DFT results

PtTa2S6 in C2/m, sheet, 1 layer; r2SCAN+D3(BJ); work function: 5.65 eV
orthorhombic VWIrRh5 in Amm2; DFT-PBEsol; compression modulus: 315 GPa
tetragonal CsK4CuO2Se in P4/mmm, F substitutional on O, 1 in 8; DFT-HSE06; calculated largest energy gap near the Fermi level: 1.940 eV; calculated energy gap between occupied and unoccupied states: 0.000 eV; total magnetization of the cell: 1 μB; largest single-site spin moment (m_max): 0.149 μB
rhombohedral Ge6C in R3m, neutral vacant Ge site (site 8 of 12), 42-atom cell; DFT-HSE06; density of electronic states g(E) within roughly 0.4 eV on either side of the Fermi level: 0.154 states/eV per atom
rhombohedral Na2Mn3Cl8 in R-3m; PBEsol+SOC; largest single-site spin moment (m_max): 4.444 μB; maximum magnitude of the site-projected orbital moment: 0.003 μB
1T-PdTe2, Sb substitutional on Pd, 1 in 9; DFT-PBEsol (remark: doubtful); density of electronic states g(E) within roughly 0.4 eV on either side of the Fermi level: 0.441 states/eV per atom
CuBS2 in I-42d, Fe substituting for B, 1 in 8; DFT-PBEsol (remark: doubtful: the moment doesn't fit the electron count, so bands are partly filled on this k-mesh); total magnetization of the cell: 4.12 μB; largest single-site spin moment (m_max): 2.837 μB
MgCdZnSe3 in P3m1, (11-20) surface, 4.2 Å film; DFT-HSE06; E_surf: 0.29 J m-2
monoclinic Be2La2O5 in C2/c; DFT-HSE06; calculated largest energy gap near the Fermi level: 5.750 eV; calculated energy gap between occupied and unoccupied states: 5.750 eV
Sr2TcO4, film with its surfaces parallel to the (001) planes, about 13 Å thick, with Pb for the outermost Sr; DFT-r2SCAN; density of electronic states g(E) within roughly 0.2 eV on either side of the Fermi level: 0.330 states/eV per atom
monoclinic In5P2AsSb2 in Cm, Si substitutional on P, 1 in 6; DFT-r2SCAN; a: 7.584 Å; lattice parameter b: 22.03 Å; unit-cell parameter c: 4.368 Å; average distance from the impurity site to the 4 nearest atoms: 2.578 Å; atomic volume change ΔΩ/Ω0: 0.167 %
monoclinic Ga4TeSeS2 in Pm, 2D form, 1 layer; r2SCAN+D3(BJ)-ATM; cleavage energy Ecl: 0.19 J m-2
tetragonal Cs2NiCl5 in I4mm; DFT-PBEsol; total magnetic moment per atom: 0.12 Bohr magnetons per atom
ZrWCoSi2 in I-4m2; SevenNet-0 (machine-learned potential); lowest zone-center optical phonon frequency (negative if imaginary): 115.8 cm⁻¹
orthorhombic BeZnS2 (100) surface in Pmn21, 10.8 Å film; DFT-r2SCAN; E_surf: 0.55 J m-2
orthorhombic MgPd3O6 in Cmmm, neutral vacant O site (3-fold site), 40-atom cell; DFT-HSE06; calculated largest energy gap near the Fermi level: 0.802 eV; calculated energy gap between occupied and unoccupied states: 0.802 eV
tetragonal La8Ag6CuAu in I4/mmm; PET-OMat-S (machine-learned potential); volume: 27.6 Å³ per atom
orthorhombic TaAlCo2Cu2 in Imm2; DFT-HSE06 (remark: doubtful: it includes the strain energy of another functional's geometry); ΔEf: 0.18 eV atom⁻¹
tetragonal Fr2TaOCl5 in I4mm; DFT-HSE06; volume: 33.3 Å³ per atom
PbFCl-type PbFI, 2D form, 1 layer; HSEsol; electron affinity: 4.10 eV
hexagonal Pd5AuIn3 in P63/mcm, Cu substitutional on Pd (14-fold site), 1 in 20; DFT-r2SCAN; a: 7.906 Å; unit-cell parameter c: 5.614 Å; average distance from the impurity site to the 14 nearest atoms: 2.931 Å; atomic volume change ΔΩ/Ω0: -0.670 %
monoclinic Ti2Se (100) surface in C2/m, 13.7 Å film; DFT-r2SCAN; mean NN distance: 2.599 Å; distance between the top and bottom atomic planes of the slab: 11.48 Å; closest atom–atom distance: 2.541 Å
orthorhombic Ni4InSb (110) surface in Cmcm, 10.9 Å film; v2-sregTM; density of electronic states g(E) within roughly 0.2 eV on either side of the Fermi level: 0.705 states/eV per atom
Hf4NiSi in P4/mcc, neutral Si-on-Ni antisite, 24-atom cell, from the pure elements; DFT (LDA) (remark: doubtful: it includes the strain energy of another functional's geometry); energy of formation: -1.40 eV
Zr3S2Te4 in P3m1, Se substituting for S (site 1 of 2), 25% Se; HSE06+D3(BJ); density of electronic states g(E) within roughly 0.4 eV on either side of the Fermi level: 0.173 states/eV per atom
tetragonal LiAg3Br4 in I-42m, Pb substitutional on Li, 1 in 4; DFT-r2SCAN; a: 5.955 Å; unit-cell parameter c: 13.17 Å; average distance from the impurity site to the 4 nearest atoms: 3.003 Å; atomic volume change ΔΩ/Ω0: 1.149 %
orthorhombic MnPt5Ni6 in Cmmm; DFT-PBEsol; volume: 12.6 Å³ per atom
monoclinic VTaO4 (001) surface in P21/c, 10.0 Å film; DFT-HSE06; E_surf: 1.39 J m-2
Ni2In3 in P-3m1, Lu substituting for In (11-fold site), 1 in 18; MACE-MPA-0 (machine-learned potential); ΔE_sub: -0.54 eV
monoclinic Hf3Zr2S9Te in Cm, 2D form, 1 layer; r2SCAN+D3(BJ); calculated minimum direct band gap: 0.438 eV
Mo2Ru5 in R-3m; PET-OMat-S (machine-learned potential); compression modulus: 275 GPa
orthorhombic CaZnSn (001) surface in Pnma, 15.9 Å film; DFT-r2SCAN; mean NN distance: 2.849 Å; distance between the top and bottom atomic planes of the slab: 14.99 Å; closest atom–atom distance: 2.644 Å